Calculated properties

Calculations on the splitting of a free SiF₃Cl molecule into neutral SiF₂Cl and F fragments with CCSD(T)//ωB97X-D3(BJ) (remark: not checked against measurements) yield a bond cleavage energy at 0 K of 6.97 eV.

With PBEsol on r2SCAN+rVV10 geometries, we obtain for a free-standing (001) film of 10 cation layers cut from rutile (P42/mnm) TiO2 (2×2 cell, with 8 H2O taken up on each face per 84 Å² cell) (remark: not checked against measurements; these methods wrongly put other TiO2 phases below rutile) a relative energy (bulk P42/mnm rutile plus free H₂O at 0 K taken as zero) of -97.4 meV per cation.

With r2SCAN+rVV10, we obtain for antipolar orthorhombic (Pbca) ZrO2 (clamped to the polar phase's (111) plane at -3% biaxial strain, in its own lowest orientation) (remark: not checked against measurements) a shortest pseudocubic lattice parameter of 4.994 Å, a bpc (apc ≤ bpc ≤ cpc) of 5.024 Å and a largest of the three pseudocubic cell lengths of 5.201 Å.

Calculations on B-doped SiGe (F-43m, 6.25% of Si sites substituted, 1.5×10²¹ cm⁻³) (non-SOC calculation, ordered alloy host at its undoped r2SCAN lattice constants, periodic neutral impurity array) with LAK on r2SCAN geometries (remark: not checked against measurements) yield a height of the L valley above the bottom of the conduction band in the pure host of 0.450 eV and a change with doping in the height of the L valley above the conduction band edge of -0.050 eV.

With ωB97M-V/SMD//B3LYP-D4 with no outer waters and a literature proton hydration energy, we obtain for the acid ionization C₅H₁₀NO₂⁺(aq) ⇌ H⁺(aq) + C₅H₉NO₂(aq) (ligand, in any protonation state: L-prolinate) (remark: this method missed its lab check; the method's mean absolute error on like measurements is 3.0 log units) an acid ionization constant (pK_a) at 25 °C of 0.5 and a standard-state reaction Gibbs free energy (25 °C) of 3.1 kJ mol⁻¹.

Calculations on CHOH* → CH* + OH* on Si-terminated RhSi(011) (MnP-type, b < a < c) with rev-vdW-DF2 yield a length of the breaking C-O bond in the transition state of 1.95 Å, an abs(ν_imag) at the TS, rigid slab of 324 cm^-1, a net adsorbate charge at the transition state from Bader analysis of -1.23 e and a ZPE(TS) − ZPE(reactant state) of -0.07 eV.

With r²SCAN, we obtain for gold diffusing by the vacancy mechanism in cubic Al₃Sc (scandium trialuminide) (Pm3̄m, #221) (on the Al sublattice, in a pair with one Al vacancy) (remark: not checked against measurements) a binding energy of the solute–vacancy pair (positive values mean binding) of -0.07 eV.

Calculations on tetragonal Zr₂Cd (I4/mmm, #139) (r2SCAN-relaxed structure) with r²SCAN yield an average Fermi velocity of 4.58 ×10⁵ m/s.

Calculations on an isolated pair of neutral Ar and Ag atoms (lowest electronic state found, the interaction energy over the bare nuclei's repulsion) with scalar-relativistic r2SCAN (remark: not checked against measurements) yield a ratio of the interatomic potential to the unscreened nuclear Coulomb repulsion at 2 Å of 0.000345, a ratio of the interatomic potential to the unscreened nuclear Coulomb repulsion at 2.2 Å of 0.000175, a ratio of the interatomic potential to the unscreened nuclear Coulomb repulsion at 2.4 Å of 8.86e-05, a ratio of the interatomic potential to the unscreened nuclear Coulomb repulsion at 2.6 Å of 4.37e-05, a ratio of the interatomic potential to the unscreened nuclear Coulomb repulsion at 2.8 Å of 1.99e-05 and a ratio of the interatomic potential to the unscreened nuclear Coulomb repulsion at 3 Å of 7.32e-06.

With ωB97M-V without VV10//ωB97X-D3(BJ), we obtain for gaseous SiBr(OMe)2 (name: bromodimethoxosilicon) (remark: not checked against measurements) a static isotropic electronic polarizability α_iso of 12.5 Å3.

With RPBE//rev-vdW-DF2, we obtain for the fragmentation of surface-bound [Al(N(CH₃)₂)2(acac)] into Al(N(CH₃)₂)2 and acac adsorbates on the aluminum/rhodium-terminated (110) facet of RhAl (acac: acetylacetonate) (remark: the saddle has no imaginary mode on a rigid slab; the barrier may be too low, as DFT didn't follow the whole path; a much lower path may exist) an apparent activation energy relative to the gas-phase reactant of 1.86 eV.

Calculations on a surface Ga atom (bonded to 3 Sb; 0.8 Å below the surface's top heavy atom; one of 6 alike) of bare GaSb(110) with HSE06 ΔSCF on r2SCAN+rVV10 geometries (remark: its calibration, in a metal, may not carry over; less sure, as electrons probably drifted into a level that the hole pulls down) yield a Ga 2p3/2 XPS binding energy on the vacuum scale with single-line experimental calibration of 1121.86 eV.

With r2SCAN with HSE06 band edges, we obtain for Sb on Si's site in beta-Si3N4 (P63/m) (remark: a charge may not be stable; the host's gap may be too narrow; this method missed its lab check) a (1-/2-) thermodynamic transition level above the valence band edge of 5.07 eV and a (1-/2-) thermodynamic transition level below the conduction band edge of 0.70 eV.

With HSE06 ΔSCF on r2SCAN+rVV10 geometries, we obtain for an F atom (bonded to Al of the surface) of reacted SiF4 (split into F3Si (on Al, F and O) and F (on Al)) on am-Al₂O₃ with a surface F concentration of 7.2 at./nm² (surface concentration Γ = 0.90 nm⁻²) (remark: not checked against measurements; one small patch, and a learned potential made the glass; the surface is metastable, as it has a lower form; other products may be lower) a ΔEB(F 1s) relative to Si-bonded F in SiF₄ gas of -3.48 eV.

Calculations on atomic H adsorbed on bare tetragonal SrTiO3(001), TiO2-ended (at an adsorbate coverage of 0.83 per square nanometre) with r2SCAN+rVV10 (remark: a self-trapped state could be lower; the gap nearly closes, so it's sensitive to the cell and method; the real surface's reconstruction is left out) yield a net atoms-in-molecules (Bader) charge on the adsorbate of 0.59 e, an adsorbate-induced shift of the vacuum level of -0.20 eV and an unsigned net spin moment of the adsorbate by Hirshfeld population analysis of 0.00 Bohr magnetons.

With HSE06 ΔSCF on r2SCAN+rVV10 geometries, we obtain for an N atom (in C9H24N3Zr; bonded to 2 C and Zr, and to Si of the surface) of reacted Zr(NEtMe)4 (split into C9H24N3Zr (on O and Si) and C3H8N (on Si)) on dried amorphous SiO₂ substrate with exposed, strained silicon sites and 1.4 × 10¹⁴ free OH groups per cm² (surface concentration Γ = 0.69 nm⁻²) (remark: not checked against measurements; one small patch, and a learned potential made the glass; the surface is metastable, as it has a lower form; other products may be lower) a N 1s photoemission binding-energy shift ΔEb from the N site bonded to 2 C and Zr in an isolated TEMAZr molecule of 2.12 eV.